At the r2SCAN with semicore states level, a Ga atom (bonded to 4 O at 1.83 to 1.85 Å) in amorphous InGaZnO₄ cooled from the melt at 270 K/ps (defect-free, quenched sample 1) (remark: such values missed their lab check; a learned potential made the glass) shows a ⁷¹Ga QCC (C_Q) of -15.8 MHz.